DFT results

Calculations on the reaction MoO2Br2(g) + 5 SiH3N(CH3)2(g) → MoSi2(s) + 5 CH3NCH2(g) + SiBr2(g) + 2 SiO(g) + 10 H2(g) with r2SCAN+rVV10//rev-vdW-DF2 (remark: this method missed its lab check, putting depositions too far uphill) yield an electronic energy change of the reaction, ΔE of 10.37 eV, a Gibbs free energy of reaction at 200 °C and 1 bar partial pressure of each gas of 1.87 eV, a Gibbs free energy of reaction at 300 °C and 1 bar partial pressure of each gas of 0.36 eV and a Gibbs free energy of reaction at 400 °C and 1 bar partial pressure of each gas of -1.16 eV.

With HSE06 ΔSCF on r2SCAN geometries, we obtain for a hydroxyl's O at an O vacancy holding two H (charge +2) in amorphous In-Ga-Zn oxide (In:Ga:Zn = 1:1:2) (remark: a learned potential made the glass; without the cell's charged background, about 0.2 eV higher per unit of positive charge; some sites include a lasting rearrangement of the glass) a mean O 1s core-level binding-energy shift over 5 sites (relative to the O mean in the defect-free film) of 1.72 eV, an O 1s BE shift vs. the defect-free film's O mean (lowest of 5 sites) of 1.30 eV and a shift in O 1s core-electron binding energy (ΔCEBE) from the O average of the film without defects, maximum of 5 sites of 2.05 eV.